First-principles data

Cr3Si-type Mo3Al, molybdenum-site arsenic (AsMo), 1 in 24 by PBEsol -> energy of substitution 1.68 eV
Zr3TaS8 (R-3m) by rVV10 -> heat of formation -1.54 eV atom⁻¹
D023 ZrAl3 (I4/mmm), (100) surface, 4.0 Å film by r2SCAN -> DOS within ~0.2 eV of EF 0.547 states/eV per atom
Fe2Pt2Pd5 (C2/m), (010) facet, 5.7 Å film by HISS (remark: doubtful: the cells may be in different spin or electronic states, so their differences needn't come from the stated change) -> workfunction 4.89 eV
MgTi2CuZn2CdSi2 (Amm2) by PET-MAD-S 1.6 (machine-learned potential) -> heat of formation -0.25 eV atom⁻¹
In2Ga2P3As (Cm) by rev-vdW-DF2 -> calculated largest gap near EF 0.362 eV, calculated occupied-unoccupied gap 0.362 eV
ScHfAu4 (P4/mmm) by PBEsol -> DOS within ~0.2 eV of EF 0.279 states/eV per atom, modulus of rigidity (Hill average) 62.22 GPa, Hill Young's modulus EH 165.1 GPa, c11 194.3 GPa, c12 153.8 GPa, c13 109.9 GPa
PbZnSeTe (P3m1), sheet, 3 layers by LDA (remark: doubtful) -> ionization energy 5.28 eV
K2Li2SnTe4 (Fmm2) by PBEsol (remark: doubtful) -> static dielectric constant 10.8
Ba2CdSe2F2 (P-4m2), neutral Ba interstitial, 28-atom cell by DD-r2SCANH -> calculated occupied-unoccupied gap 2.198 eV
Y2Rh3Au (R-3m), Ni substituting for Au, 1 in 4 by PBEsol -> energy of substitution 0.11 eV
Ba4PBr5 (Immm) by HSE06 -> calculated band gap 2.38 eV
Ba2Mg4Sn3Sb (P-4m2), neutral interstitial tin (Sn_i), 40-atom cell by PBEsol (remark: doubtful) -> DOS within ~0.4 eV of EF 0.238 states/eV per atom
Pt3Ni3Ge4 (Amm2), neutral nickel vacancy (VNi) (9-fold site), 30-atom cell, from the pure elements by HSE06 (remark: doubtful: it includes the strain energy of another functional's geometry) -> defect formation energy 1.03 eV
Ir2Rh, (001)-oriented film, about 11 Å thick by v2-sregTM -> DOS within ~0.2 eV of EF 1.123 states/eV per atom
Pd5Ni7 (Cmmm) by r2SCAN -> DOS within ~0.4 eV of EF 1.002 states/eV per atom, spin polarization near the Fermi level -65.68 %, largest atomic spin magnetic moment 0.962 Bohr magnetons
Ba2MgAu, (110) film, about 8 Å thick (on the ordered crystal's own axes), with Cu for the outermost Au by MGGAC -> workfunction 2.27 eV
Cs3ReO5 (Cmcm), neutral oxygen vacancy (VO) (site 2 of 3), 36-atom cell, from the pure elements by HSE06 (remark: doubtful) -> defect formation energy 2.93 eV
NbW2Mo (F-43m), Re substituting for W (next to 4 Mo and 4 W), 1 in 16 by PET-OMat-S (machine-learned potential) -> energy of substitution -0.17 eV
MgRh2Zn2, (100)-oriented film, about 14 Å thick (on the ordered crystal's own axes), with Al for the outermost Zn by HSE06 -> DOS within ~0.2 eV of EF 0.255 states/eV per atom
V4W (R-3m) by HSE06 (remark: doubtful: it includes the strain energy of another functional's geometry) -> heat of formation -0.03 eV atom⁻¹
HfZrCN (I-4m2), (100) facet, 9.2 Å film by PET-OMat-S (machine-learned potential) -> surface energy γ 1.33 J m-2
SnS2 (R-3m), Sc substituting for Sn (site 2 of 2), 1 in 12 by MS0 -> net magnetic moment of the simulation cell (spin only) 0.985 Bohr magnetons, largest atomic spin magnetic moment 0.085 Bohr magnetons
C49 TiSi2 (Cmcm), Pt substituting for Si (12-fold site), 1 in 20 by r2SCAN -> energy of substitution -0.16 eV
Ag2CuPS4 (I-4) by r2SCAN -> directionally averaged hole effective mass (harmonic mean) 0.892 mₑ
MgLa3Al (Cmcm), (001) facet, 10.9 Å film by r2SCAN -> DOS within ~0.2 eV of EF 0.962 states/eV per atom
ScRuCo2C (P4/mmm) by r2SCAN -> net magnetization 0.31 μB per atom
BaRu2O6 (P-31m) by PBEsol -> V/N 14.5 Å³/atom
Nb5Ni4P4 (P-1), Sb substituting for P, 1 in 8 by HSE06 -> DOS within ~0.4 eV of EF 0.309 states/eV per atom
Ca2BiSbO6 (R3), bismuth-site tin (SnBi), 1 in 4 by PBEsol -> net magnetic moment of the simulation cell (spin only) 1 Bohr magnetons, largest atomic spin magnetic moment 0.167 Bohr magnetons
Hf6FeNi (C2/m), neutral iron vacancy (VFe), 32-atom cell by r2SCAN -> average outward relaxation of the first-neighbor shell around the defect -0.022 Å, displacement d_max of the most displaced host atom 0.085 Å
In3Ga2PSb4 (R3m), (11-20) facet, 4.4 Å film by HSE06 -> ionization energy 5.37 eV